Li3Ti2V2O8 (C2/m) was studied in r2SCAN+U shifted to the HSE06 gap, where its zero-frequency electronic refractive index equals 2.52, its high-frequency relative permittivity equals 6.37, its optical constant n at 589 nm equals 2.53, its optical birefringence (λ → ∞) equals 0.434, its Δn(589 nm) equals 0.208 and its direct absorption onset at α = 1 μm⁻¹ equals 1.26 eV.

monoclinic PbSiH2F8 (C2/m, #12) was studied in r2SCAN shifted to the HSE06 gap+SOC, where its zero-frequency electronic refractive index equals 1.53, its high-frequency relative permittivity equals 2.35, its optical constant n at 589 nm equals 1.55, its optical birefringence (λ → ∞) equals 0.080, its Δn(589 nm) equals 0.082 and its Abbe value equals 52.

rhombohedral gadolinium dichloride (GdCl2) (R3m, #160) was studied in r2SCAN+rVV10 shifted to the HSE06 gap, where its zero-frequency electronic refractive index equals 2.29, its high-frequency relative permittivity equals 5.24, its optical constant n at 589 nm equals 2.76, its optical birefringence (λ → ∞) equals 0.489, its Δn(589 nm) equals 1.037 and its direct absorption onset at α = 1 μm⁻¹ equals 1.75 eV.

trigonal Tl3Mn2VF9 (P-3m1, #164) was studied in r2SCAN+U shifted to the HSE06 gap, where its zero-frequency electronic refractive index equals 1.79, its high-frequency relative permittivity equals 3.21, its optical constant n at 589 nm equals 1.83, its optical birefringence (λ → ∞) equals 0.001, its Δn(589 nm) equals 0.002 and its direct absorption onset at α = 1 μm⁻¹ equals 3.57 eV.

Within r2SCAN shifted to the HSE06 gap, GaSiF5 (Immm) is found to have a zero-frequency electronic refractive index of 1.53, a high-frequency relative permittivity of 2.33, an optical constant n at 589 nm of 1.55, an optical birefringence (λ → ∞) of 0.091, a Δn(589 nm) of 0.117 and an Abbe value of 26.

C12H16F6O6 (P21212) was studied in r2SCAN+rVV10 shifted to the HSE06 gap, where its zero-frequency electronic refractive index equals 1.50, its high-frequency relative permittivity equals 2.25, its optical constant n at 589 nm equals 1.51, its optical birefringence (λ → ∞) equals 0.039, its Δn(589 nm) equals 0.040 and its Abbe value equals 76.

hexagonal RaLuSi4N7 (P6_3mc, #186) was studied in r2SCAN shifted to the HSE06 gap, where its zero-frequency electronic refractive index equals 2.16, its high-frequency relative permittivity equals 4.67, its optical constant n at 589 nm equals 2.20, its optical birefringence (λ → ∞) equals 0.007, its Δn(589 nm) equals 0.008 and its Abbe value equals 38.

rhombohedral manganese metastannate (MnSnO3) (R-3c, #167) was studied in r2SCAN+U shifted to the HSE06 gap, where its zero-frequency electronic refractive index equals 2.00, its high-frequency relative permittivity equals 3.99, its optical constant n at 589 nm equals 2.05, its optical birefringence (λ → ∞) equals 0.044, its Δn(589 nm) equals 0.055 and its direct absorption onset at α = 1 μm⁻¹ equals 2.86 eV.

monoclinic Ba6Ge2O (P2_1/c, #14) was studied in r2SCAN shifted to the HSE06 gap, where its zero-frequency electronic refractive index equals 4.08, its high-frequency relative permittivity equals 16.6, its optical constant n at 589 nm equals 2.90, its optical birefringence (λ → ∞) equals 0.260, its Δn(589 nm) equals 0.244 and its direct absorption onset at α = 1 μm⁻¹ equals 0.58 eV.

Within r2SCAN+rVV10 shifted to the HSE06 gap, monoclinic C18H19BrO2 (P2_1, #4) is found to have a zero-frequency electronic refractive index of 1.76, a high-frequency relative permittivity of 3.11, an optical constant n at 589 nm of 1.81, an optical birefringence (λ → ∞) of 0.199, a Δn(589 nm) of 0.245 and an Abbe value of 23.

Within r2SCAN+rVV10 shifted to the HSE06 gap, monoclinic C15H11NO2 (P2_1, #4) is found to have a zero-frequency electronic refractive index of 1.83, a high-frequency relative permittivity of 3.35, an optical constant n at 589 nm of 1.91, an optical birefringence (λ → ∞) of 0.132, a Δn(589 nm) of 0.156 and an Abbe value of 11.

orthorhombic RbPbIF2 (Cmcm, #63) was studied in r2SCAN shifted to the HSE06 gap, where its zero-frequency electronic refractive index equals 1.89, its high-frequency relative permittivity equals 3.56, its optical constant n at 589 nm equals 1.94, its optical birefringence (λ → ∞) equals 0.043, its Δn(589 nm) equals 0.049 and its Abbe value equals 21.

monoclinic barium metavanadate (BaV2O6) (C2/m, #12) was studied in r2SCAN shifted to the HSE06 gap, where its zero-frequency electronic refractive index equals 1.93, its high-frequency relative permittivity equals 3.74, its optical constant n at 589 nm equals 1.99, its optical birefringence (λ → ∞) equals 0.145, its Δn(589 nm) equals 0.147 and its Abbe value equals 23.

Within r2SCAN+U shifted to the HSE06 gap, LiGa4VO8 (C2/m) is found to have a zero-frequency electronic refractive index of 1.92, a high-frequency relative permittivity of 3.67, an optical constant n at 589 nm of 1.95, an optical birefringence (λ → ∞) of 0.078, a Δn(589 nm) of 0.087 and an Abbe value of 37.

Within r2SCAN+rVV10 shifted to the HSE06 gap, Cd(CH4N2S)2(SCN)2 (P-1) is found to have a zero-frequency electronic refractive index of 1.90, a high-frequency relative permittivity of 3.62, an optical constant n at 589 nm of 1.96, an optical birefringence (λ → ∞) of 0.467, a Δn(589 nm) of 0.516 and an Abbe value of 24.

Within r2SCAN+rVV10 shifted to the HSE06 gap, rhombohedral Ag4CuCl5 (R3m, #160) is found to have a zero-frequency electronic refractive index of 1.98, a high-frequency relative permittivity of 3.90, an optical constant n at 589 nm of 2.13, an optical birefringence (λ → ∞) of 0.155, a Δn(589 nm) of 0.434 and a direct absorption onset at α = 1 μm⁻¹ of 1.87 eV.